Compound, Symmetry, Case, Functional, Volume [Å^3/atom]
CsLiZnS2, I-4m2, -, PBEsol, 22.1
MgGa2Se2Te2, C2, -, PBEsol+D3(BJ), 26.9
Si3CSn2, Imm2, -, PBEsol, 20.4
Ca4AuGa, P4/mmm, -, PBEsol, 28.8
MnCo5Pd2, I4/mmm, -, r2SCAN+rVV10, 12.3
CsBiF4, P4/mmm, -, HSE06, 19.0
B19 MoRh, Pmma, -, r2SCAN, 14.5
Sn3Pb3S2Se4, C2, -, PBEsol, 26.4
Ca2LaTaO6, R-3, under 10 GPa, HSE06, 13.5
CsSiSe3, P-1, -, r2SCAN-L, 33.2
SrThI6, R-3, -, PBEsol, 44.9
HgZnSSe, R3m, -, PBEsol, 23.9